PbSi5C6 (space group C222) was studied in PBEsol, where its transverse speed of sound in a polycrystal equals 5.460 km/s and its elastic Debye temperature equals 797.6 K.
Within PBEsol, scandium oxysulphide (space group C2/c) is found to have a transverse speed of sound in a polycrystal of 3.444 km/s and an elastic Debye temperature of 483.3 K.
Within HSE06, ordered AlP0.25As0.75 (space group C2/m) is found to have a transverse speed of sound in a polycrystal of 3.369 km/s and an elastic Debye temperature of 430.3 K.
Within PET-OMAD-S (machine-learned potential), ordered CoSi0.75Ge1.25 (space group P-43m) is found to have a transverse speed of sound in a polycrystal of 2.882 km/s and an elastic Debye temperature of 402.5 K.